Calculated properties

Fe2TiSi [P4/mmm, no. 123] by r²SCAN → mass density 6.90 g/cm3, decomposition energy ΔEd (compound minus competing phases) 114 meV atom⁻¹, E_coh 5.08 eV atom⁻¹, DOS at the Fermi level 0.06 per eV per atom
Cs2Hg3Te4 [Ibam, no. 72] by an optimally tuned hybrid (PBE-based, with a spin-orbit correction) → theoretical difference between the minimum direct gap and the fundamental gap with the optimally tuned hybrid functional 0.00 eV
Rb4RhO5 [I4] by r²SCAN → volume per atom 21.4 Å³ per atom
MgNi3H [Pm-3m, no. 221], element: H by r²SCAN → energy above hull after full H removal 98 meV atom⁻¹
NaYMgSe3 [R3m, no. 160] by HSE → theoretical smallest valence-to-conduction band separation at the same k-point 3.55 eV
Ba6Ni5O15 [R32, no. 155] by r²SCAN → enthalpy of formation -2.02 eV atom⁻¹
Cs3CeF6 [Fm-3m, no. 225] by r²SCAN → total magnetic moment per atom 0.10 μB per atom
ScOs [Pm-3m] by r²SCAN → volume per atom 16.5 Å³ per atom
CrAsO4 [I41md], compare: structure by RPBE → volume calculated with the RPBE functional 10.19 Å³ per atom, E_form (GGA-RPBE) -1.289 eV atom⁻¹, largest atomic magnetic moment calculated with the RPBE functional 2.23 μ_B; vs measured: CrAsO4 (phase not stated): formation enthalpy -1062.1 kJ/mol (298.15 K)
Ba6Cr5SiO16 [Imm2, no. 44] by r2SCAN+U (remark: the magnetic order is undecided) → total magnetic moment per atom 0.07 μB per atom
SbS24I3 [R3m, no. 160] by r2SCAN+D4 → mass density 2.67 g/cm3, decomposition energy ΔEd (compound minus competing phases) 3 meV atom⁻¹
NaZnP [P4/nmm, no. 129] by GGA-PBE → volume per atom 19.1 Å³ per atom
K2CS3 [C2/m] by r²SCAN → total magnetic moment per atom 0.00 μB per atom
BeHF [Pmna, no. 53] by r2SCAN+rVV10 → mass density 1.41 g/cm3, decomposition energy ΔEd (compound minus competing phases) 86 meV atom⁻¹, E_coh 4.08 eV atom⁻¹
TlAgCdSe2 [I-4m2, no. 119] by r2SCAN+rVV10 → mass density 7.63 g/cm3, E_coh 2.88 eV atom⁻¹
Tc2NiBe3 [P6_3/mmc, no. 194] by r²SCAN → mass density 7.75 g/cm3, E_coh 5.16 eV atom⁻¹, DOS at the Fermi level 0.557 per eV per atom
KSbO2 [C2/c, no. 15] by HSE → theoretical smallest valence-to-conduction band separation at the same k-point 3.06 eV, mass density 4.10 g/cm3, decomposition energy ΔEd (compound minus competing phases) -34 meV atom⁻¹
Cu4Au2O7 [C2, no. 5] by r2SCANh → theoretical band gap Eg 2.11 eV
PdTcF6 [P4_2nm, no. 102] by HSE → volume per atom 14.7 Å³ per atom
BiMgO2I [P4mm, no. 99] by r2SCAN+rVV10 → volume per atom 20.7 Å³ per atom
Er2Ti2ReSi3 [I4/m, no. 87] by r²SCAN (remark: 4f moments left out) → total magnetic moment per atom 0.00 μB per atom
RbBiCdTe3 [Cmcm, no. 63] by r2SCAN+rVV10 → enthalpy of formation -0.66 eV atom⁻¹
Sr4SiI4 [P21/m] by r2SCAN+rVV10 → total magnetic moment per atom 0.00 μB per atom
RuTeSe [P2_13, no. 198] by r²SCAN → total magnetic moment per atom 0.00 μB per atom